First-principles data

Crystal & Symmetry & Theory & Remark & Energy relative to the Pa-3 structure [meV/atom] \\
\hline
CO$_2$-III & - & mBEEF & doubtful: it includes the strain energy of another functional's geometry & 8.22 \\
SiO$_2$ & I4$_1$/amd, tetragonal & r²SCAN & - & -329.8 \\